Crystal	Symmetry	Method	Remark	Result
Ca5Zn2Bi5	C2/m	r2SCAN+rVV10	-	mean Bader charge on calcium atoms 1.37 e; mean Bader charge on zinc atoms -0.18 e; mean Bader charge on bismuth atoms -1.29 e
Ca4InO5	I4/m	DFT (r2SCAN)	-	reflectance at 450 nm 13 %; reflectance at 550 nm 10 %; reflectance at 633 nm 11 %; reflectance at 650 nm 14 %
Ca2Mg3Au2In	Cm	DFT (r2SCAN)	-	perceptual lightness L* 82; colour parameter a* 0.00; CIELAB b* -3; CIELAB chroma C* 3
Y3Ag2Al4	C2/m	DFT (r2SCAN)	-	smallest aluminum–aluminum separation d_min 2.64 angstrom; first-neighbor distance r(Ag–Al) 2.65 angstrom; first-neighbor distance r(Y–Al) 3.05 angstrom
CaPbMnBr6	P-31c	hybrid DFT (HSE06)	-	calculated minimum vertical gap between the valence and conduction bands 4.09 eV; calculated band gap with SOC 3.25 eV
V4Co5As5	I-4	DFT (r2SCAN)	-	mean Bader atomic volume of vanadium 10.0 Å^3; mean Bader atomic volume of cobalt 12.8 Å^3; mean Bader atomic volume of arsenic 19.3 Å^3
melilite-type Ba2MnSi2O7	-	r2SCAN+U	-	mean Bader atomic volume of barium 24.6 Å^3; mean Bader atomic volume of manganese 12.9 Å^3; mean Bader atomic volume of silicon 2.9 Å^3; mean Bader atomic volume of oxygen 17.0 Å^3
Mg2Ru5P3	Cmc21	DFT (r2SCAN)	-	plasma energy ħω_p 2.08 eV; rms band velocity at the Fermi level 2.48 ×10⁵ m/s; product of electrical resistivity ρ and carrier mean free path λ 31.3 ×10⁻¹⁶ Ω m²; minimum plasma frequency 0.82 eV; largest principal plasma frequency 2.63 eV; ρλ product along the best axis 19.7 ×10⁻¹⁶ Ω m²
La2Co2In2C	C2/m	DFT (r2SCAN)	-	ρλ along the worst axis 39.0 ×10⁻¹⁶ Ω m²
Y3RhGa5	P-62m	DFT (r2SCAN)	-	reflectance at 450 nm 54 %; reflectance at 550 nm 54 %; reflectance at 633 nm 53 %; reflectance at 650 nm 53 %
SrAu5In2	Immm	DFT (r2SCAN)	-	ε2^inter(3 eV) 6.0; ε2^inter(5 eV) 4.1
ZnNiCr4S8	F-43m	DFT (r2SCAN)	elastically unstable	single-crystal elastic constant C11 107 GPa; single-crystal elastic constant C12 85.3 GPa; single-crystal elastic constant C44 34.7 GPa